Calculated properties

* Y2Ir6AlB3 [P-6m2]: DFT-LDA (remark: doubtful: it includes the strain energy of another functional's geometry) excess enthalpy over a mechanical mixture of P6/mmm YIr3B2 and P6/mmm YIr3Al2 56.91 meV per atom
* YIr3AlB [P6_3/mmc]: rSCAN (remark: doubtful: it includes the strain energy of another functional's geometry) excess enthalpy over a mechanical mixture of P6/mmm YIr3B2 and P6/mmm YIr3Al2 182.4 meV per atom